Calculated properties

HSE06 predicts that a neutral W-on-Ti antisite in TiTa2W5 [I4/mmm] (32-atom cell) has a DOS within ~0.4 eV of EF of 0.628 states/eV per atom.
r2SCAN gives Ca2Pt4NiGe3 [P-4m2] a DOS within ~0.4 eV of EF of 0.609 states/eV per atom.
r2SCAN+SOC predicts that Hf_La (site 2 of 2) in La6RuIr2Rh [#146] (1 in every 18 substituted) has a DOS within ~0.4 eV of EF of 0.563 states/eV per atom.
PBEsol gives Ag_Cu in RuCo2Cu [#123] (1 in every 8 substituted) a DOS within ~0.4 eV of EF of 1.212 states/eV per atom, a spin polarization around the Fermi energy of -30.70 %, a total magnetic moment per cell of 36.87 μB and a max. atomic spin moment ms of 1.703 μB.